Computed values

Task: estimate the SevenNet-l3i5 (machine-learned potential) result for Pb2Cs2ClBr5 (Fmm2) (-1.6% biaxial strain parallel to (010)).
Answer: energy relative to the unstrained structure 2.171 meV per atom and average in-plane normal stress (+ tensile, − compressive) -0.542 GPa

Task: estimate the PET-OMAD-S (machine-learned potential) result for Ga3AlN4 (Cm) (+1.2% uniaxial strain along [001]).
Answer: energy relative to the unstrained structure 1.398 meV per atom and uniaxial stress (tension positive) 3.360 GPa